DFT results

According to r2SCAN on HSE06 geometries, Ge<sub>Si</sub> in β-Si<sub>3</sub>N<sub>4</sub> (charge -1, spin 1/2, about Cs symmetry, nucleus: Ge with 4 N at 1.88 to 1.92 Å, part of the defect and with the most spin) (remark: this charge is never the stable one) has an e²qQ/h of ⁷³Ge of -23.2 MHz and a net spin within the atom's Voronoi cell of 0.342 electrons.
At the PBEsol on HSE06 geometries level, Va<sub>O</sub> in rutile GeO<sub>2</sub> (charge +1, spin 1/2, about C2v symmetry, nucleus: Ge with 6 O at 1.87 to 1.95 Å, 3.41 Å from the atom with the most spin) (remark: this charge is never the stable one) shows an e²qQ/h of ⁷³Ge of 16.8 MHz and a net spin within the atom's Voronoi cell of 0.020 electrons.
According to PBEsol on HSE06 geometries, Ge on Si's site next to N on O's site in α-quartz SiO2 (space group P3221) (charge +1, spin 1, about C1 symmetry, nucleus: Ge with 3 O at 1.70 to 1.71 Å and 1 N at 1.90 Å, part of the defect, 1.9 Å from the atom with the most spin) has an e²qQ/h of ⁷³Ge of -46.3 MHz and a net spin within the atom's Voronoi cell of -0.003 electrons.
At the DFT-HSE06 level, Ge<sub>Hf</sub> in ordered Hf<sub>0.5</sub>Zr<sub>0.5</sub>O<sub>2</sub> (space group Pc) (polar orthorhombic phase, Hf and Zr in alternate (001) planes, charge -1, spin 1/2, about C1 symmetry, nucleus: Ge with 3 O at 1.85 to 1.93 Å, part of the defect and with the most spin) (remark: this charge is never the stable one; the sign means little, as η is near 1) shows an e²qQ/h of ⁷³Ge of -28.8 MHz and an asymmetry of the EFG tensor of 0.99.